Ge4Si [C2/m], (100) surface, 17.2 Å film, hydrogen-capped
functional: r2SCAN
centre-to-centre vertical distance between the film's highest and lowest atoms other than hydrogen: 16.00 Å
shortest distance between non-H atoms: 2.349 Å

monoclinic ordered Si₀.₅Ge₀.₅(010) [Cm], 3.9 Å film, hydrogen-capped
functional: r2SCAN
centre-to-centre vertical distance between the film's highest and lowest atoms other than hydrogen: 1.931 Å
shortest distance between non-H atoms: 2.338 Å